1. monoclinic HfSSe in C2/m, No. 12, +2.25% shear, axes [010] and [001]: PBE+D3(BJ) harmonic mean of the directional hole effective masses 0.257 m0, strain-induced change in total energy 1.943 meV atom⁻¹, stress in shear 1.201 GPa
2. orthorhombic Al2GaSc2P5 in Imm2, No. 44: PBEsol harmonic mean of the directional hole effective masses 0.506 m0
3. trigonal ScGe2SbSe5 in P3m1, No. 156: LDA harmonic mean of the directional hole effective masses 0.594 m0, arithmetic mean of the Voigt and Reuss shear moduli 33.80 GPa, Hill Young's modulus EH 83.78 GPa, C11 110.8 GPa, C12 30.39 GPa
4. monoclinic NaHSn2O5 in Cm, No. 8, keeping the NaHZr2O5 lattice: SCAN harmonic mean of the directional hole effective masses 1.030 m0
5. wurtzite gallium arsenide in P6_3mc, No. 186, pressure: 2 GPa: r²SCAN harmonic mean of the directional hole effective masses 0.159 m0; vs experiment: GaAs (F-43m) at ambient pressure: hole mass = 0.51 m_e (300 K)
6. tetragonal GeHf5N8 in I-4, No. 82, -0.75% equibiaxial strain in (001): PBE harmonic mean of the directional hole effective masses 1.618 m0, strain-induced change in total energy 0.716 meV atom⁻¹, average in-plane stress (tensile positive) -0.957 GPa
7. Sr2HfPbO6 in Fm-3m, at 3 GPa: optB88-vdW harmonic mean of the directional hole effective masses 1.270 m0
8. rhombohedral WSnNa2O6 in R-3, No. 148: PBE harmonic mean of the directional hole effective masses 3.309 m0
9. monoclinic HfZrSiO6 in P2, No. 3, pressure: 1 GPa: optB88-vdW (remark: doubtful) harmonic mean of the directional hole effective masses 2.362 m0
10. tetragonal niobium oxide arsenate (NbAsO5) in P4/nmm, No. 129: PBEsol (remark: doubtful) harmonic mean of the directional hole effective masses 2.457 m0
11. trigonal GaInCu2O4 in P-3m1, No. 164: PBEsol+U (remark: doubtful) harmonic mean of the directional hole effective masses 2.085 m0
12. Cd2Bi2S4IBr in Cm, +3.6% biaxial strain in the (001) plane, other dimensions held: PBEsol harmonic mean of the directional hole effective masses 0.912 m0, strain-induced change in total energy 16.74 meV atom⁻¹, average in-plane stress (tensile positive) 2.760 GPa
13. cubic Sr3AsSb in Pm-3m, No. 221, pressure: 1 GPa: PBEsol (remark: doubtful: the gap is so narrow that the bands may be inverted) harmonic mean of the directional hole effective masses 0.066 m0
14. Li5PS4Cl2 in Amm2: LDA harmonic mean of the directional hole effective masses 1.344 m0
15. monoclinic SnSiO4 in C2, No. 5: PBE+D3(BJ) (remark: doubtful) harmonic mean of the directional hole effective masses 5.076 m0
16. rhombohedral In2GaScO6 in R3, No. 146, +3.6% shear, axes [11-20] and [0001]: PBE (remark: doubtful) harmonic mean of the directional hole effective masses 2.019 m0